DFT results

When GaZnON in Pca2$_1$ is calculated with r²SCAN, the rms displacement along one axis at 0 K (Zn) is 0.041 Å, the rms displacement along one axis at 0 K (Ga) is 0.036 Å, the rms displacement along one axis at 0 K (O) is 0.052 Å and the rms displacement along one axis at 0 K (N) is 0.049 Å.

When BaNdInO4 in P21/c is calculated with r²SCAN, the rms displacement along one axis at 0 K (Ba) is 0.039 Å, the rms displacement along one axis at 0 K (Nd) is 0.033 Å, the rms displacement along one axis at 0 K (In) is 0.032 Å and the rms displacement along one axis at 0 K (O) is 0.063 Å.

We ran r²SCAN on MgCN$_2$ in R$\bar{3}$m and found that its rms displacement along one axis at 0 K (Mg) is 0.053 Å, its rms displacement along one axis at 0 K (C) is 0.055 Å and its rms displacement along one axis at 0 K (N) is 0.059 Å.

We ran r²SCAN on TiAl3-type Pd$_3$Ta and found that its rms displacement along one axis at 0 K (Ta) is 0.029 Å and its rms displacement along one axis at 0 K (Pd) is 0.034 Å.

When SrFe(PO4)F2 in P21/c is calculated with r2SCAN+U, the rms displacement along one axis at 0 K (Sr) is 0.046 Å, the rms displacement along one axis at 0 K (Fe) is 0.039 Å, the rms displacement along one axis at 0 K (P) is 0.040 Å, the rms displacement along one axis at 0 K (O) is 0.060 Å and the rms displacement along one axis at 0 K (F) is 0.061 Å.

When SnDyGe in Cmcm is calculated with r²SCAN, the rms displacement along one axis at 0 K (Dy) is 0.034 Å, the rms displacement along one axis at 0 K (Sn) is 0.039 Å and the rms displacement along one axis at 0 K (Ge) is 0.043 Å.

We ran r²SCAN on Mg$_2$GeS$_4$ in I$\bar{4}$2m and found that its rms displacement along one axis at 0 K (Mg) is 0.062 Å, its rms displacement along one axis at 0 K (Ge) is 0.043 Å and its rms displacement along one axis at 0 K (S) is 0.057 Å.

When SrCaYRuO6 in Pc is calculated with r²SCAN, the rms displacement along one axis at 0 K (Sr) is 0.041 Å, the rms displacement along one axis at 0 K (Ca) is 0.051 Å, the rms displacement along one axis at 0 K (Y) is 0.034 Å, the rms displacement along one axis at 0 K (Ru) is 0.029 Å and the rms displacement along one axis at 0 K (O) is 0.059 Å.

We ran r²SCAN on SrNi12B6 in R-3m and found that its rms displacement along one axis at 0 K (Sr) is 0.040 Å, its rms displacement along one axis at 0 K (Ni) is 0.038 Å and its rms displacement along one axis at 0 K (B) is 0.060 Å.

We ran r²SCAN on w-BN and found that its rms displacement along one axis at 0 K (B) is 0.044 Å and its rms displacement along one axis at 0 K (N) is 0.040 Å.

When VSnCa$_2$O$_6$ in P2$_1$/c is calculated with r2SCAN+U, the rms displacement along one axis at 0 K (Ca) is 0.048 Å, the rms displacement along one axis at 0 K (Sn) is 0.029 Å, the rms displacement along one axis at 0 K (V) is 0.036 Å and the rms displacement along one axis at 0 K (O) is 0.056 Å.

When HfZr2S6 in C2/m is calculated with r2SCAN+rVV10, the rms displacement along one axis at 0 K (Hf) is 0.035 Å, the rms displacement along one axis at 0 K (Zr) is 0.041 Å and the rms displacement along one axis at 0 K (S) is 0.049 Å.

When Sn$_7$Cu$_2$Ca$_6$ in C2/m is calculated with r²SCAN, the rms displacement along one axis at 0 K (Ca) is 0.055 Å, the rms displacement along one axis at 0 K (Cu) is 0.050 Å and the rms displacement along one axis at 0 K (Sn) is 0.041 Å.

We ran r²SCAN on orthorhombic Ba$_2$P$_2$O$_7$ and found that its rms displacement along one axis at 0 K (Ba) is 0.037 Å, its rms displacement along one axis at 0 K (P) is 0.043 Å and its rms displacement along one axis at 0 K (O) is 0.063 Å.

We ran r²SCAN on tetragonal Na$_3$PO$_4$ and found that its rms displacement along one axis at 0 K (Na) is 0.067 Å, its rms displacement along one axis at 0 K (P) is 0.043 Å and its rms displacement along one axis at 0 K (O) is 0.064 Å.

We ran r2SCAN+U on MnGa2O4 in Fd-3m and found that its rms displacement along one axis at 0 K (Mn) is 0.041 Å, its rms displacement along one axis at 0 K (Ga) is 0.036 Å and its rms displacement along one axis at 0 K (O) is 0.052 Å.